DFT results

1. amorphous SiO2 with 4.1 OH per nm², reaction O-H* + HfCp(NMe2)3 → O-Hf(C5H5)(NMe2)2* + HNMe2 (HfCp(NMe2)3 = (cyclopentadienyl)tris(dimethylamido)hafnium) at a full inhibitor layer of (dimethylamino)dimethyl(octyl)silane (bound by SiMe2(nOct)(NMe2) + H* → SiC10H23* + C2H7N; 2.8 per nm²), less one molecule per cell,, 1.45 nm² cell, gas at 10 Pa: transition-state theory on r²SCAN+rVV10 (remark: not checked against measurements; an unconfirmed saddle; one patch of a glass that a learned potential made; the reference layer relaxed to a lower form; the separated products may be too high; the slab has a lower form; with estimated vibrations) log10 of the site-normalized net reaction rate in s⁻¹ at 150 °C, with competing channels neglected -7.5, log10 of the site-normalized net reaction rate in s⁻¹ at 250 °C, with competing channels neglected -7.2, log10 of the site-normalized net reaction rate in s⁻¹ at 350 °C, with competing channels neglected -7.0
2. Cu (111), bare, reaction Ru(C6H6)(chd) → C12H13Ru* + H* (by C-H scission; Ru(C6H6)(chd) = (benzene)(1,3-cyclohexadiene)ruthenium) at a full inhibitor layer of butanethiol (bound by BuSH → C4H9S* + ½ H2; 6.1 per nm²), less one molecule per cell,, 1.48 nm² supercell: rev-vdW-DF2//r²SCAN+rVV10 (remark: not checked against measurements) E<sub>TS</sub> relative to the separated reactants 2.51 eV, activation energy from the adsorbed state 3.01 eV, change in transition-state energy due to the inhibitor (inhibited − uninhibited, most favorable site on each) 2.20 eV, ΔE<sub>r</sub> for forming the adsorbed products from the non-interacting reactants 2.10 eV
3. Si(110):H with one Si–H bond per top-layer atom, Mo(CO)6 adsorbed, 1.25 nm² supercell: HSE06-D3(BJ)//r²SCAN+rVV10 (remark: not checked against measurements) E<sub>ads</sub> of the molecule (negative = bound) -0.42 eV
4. Cu2O(100) with 5.6 bridging OH per nm² (a model of copper's native oxide), carrying the product of CoCp(CO)2 → C7H4CoO2* + H* (by C-H scission), reaction Co(CO)2(C5H4)* + H2 → Co(CO)(C5H4)(H2)* + CO (with the co-reactant's H-H bond parted), 1.43 nm² cell, gas at 10 Pa: transition-state theory on rev-vdW-DF2//r²SCAN+rVV10 (remark: not checked against measurements; a higher saddle may lie on the way; a spin crossing wasn't calculated; an approximate top, which may be no true saddle; its electronic state is in doubt; the precursor's own reaction is doubtful; with estimated vibrations) log10 of the site-normalized net reaction rate in s⁻¹ at 150 °C, with competing channels neglected -21.9, log10 of the site-normalized net reaction rate in s⁻¹ at 250 °C, with competing channels neglected -17.0, log10 of the site-normalized net reaction rate in s⁻¹ at 350 °C, with competing channels neglected -13.6, log10 of the site-normalized net reaction rate in s⁻¹ at 450 °C, with competing channels neglected -11.2